a-HfO2 (6.7 OH/nm²), H2 adsorbed on a full inhibitor layer of ethanol (bound by EtOH + OH* → C2H5O* + H2O; 5.9 per nm²), cell footprint 1.19 nm², gas pressure set to 10 Pa
functional: transition-state theory on r2SCAN+rVV10
remark: this method missed its lab check on layers' densities and losses; one patch of a glass that a learned potential made; the reference surface relaxed to a lower form
log10 of the equilibrium fractional coverage by the intact molecule, ignoring reactions (250 °C): -8.5

Ru (0001), bare, bis(ethylcyclopentadienyl)ruthenium adsorbed on a full inhibitor layer of methanesulfonic acid (bound by MeSO3H → CH3SO3* + ½ H2; 5.7 per nm²), less one molecule per cell,, cell footprint 1.57 nm², gas pressure set to 10 Pa
functional: transition-state theory on rev-vdW-DF2//r2SCAN+rVV10
remark: not checked against measurements; with estimated vibrations
log10 of the equilibrium fractional coverage by the intact molecule, ignoring reactions (250 °C): -8.3